Computed values

HISS+SOC predicts that Sn<sub>4</sub>Si<sub>9</sub>C in Cm, No. 8 (uniaxially strained by -1.6% along [001]) has a strain energy E<sub>s</sub> of 2.947 meV/atom and an axial stress under uniaxial loading (tensile positive) of -2.801 GPa. SCAN predicts that Sc3SnO in Pm-3m has a formation energy from the elements of -1.65 eV/atom. BEEF-vdW predicts that Cs<sub>2</sub>CaClI<sub>3</sub> in Immm, No. 71 has an average volume per atom of 49.2 Å³ per atom. BEEF-vdW gives CrCo<sub>2</sub>NiN in P4/mmm, No. 123 a DOS near E<sub>F</sub> (about ±0.2 eV) of 0.960 states/eV per atom, a near-E<sub>F</sub> spin polarization of -15.32 % and a maximum spin magnetic moment on a single atom of 1.791 μ_B.